DFT results

Calculations on P4 Sc1 Zr1 [P6/mmm] with PET-OMAD-S (machine-learned potential) (remark: without LO-TO splitting) yield a highest-frequency Γ mode without LO–TO splitting of 240 cm^-1.

With DFT-PBEsol, we obtain for Co2 Ni3 [I4/mmm] (remark: without LO-TO splitting) a highest-frequency Γ mode without LO–TO splitting of 293 cm^-1.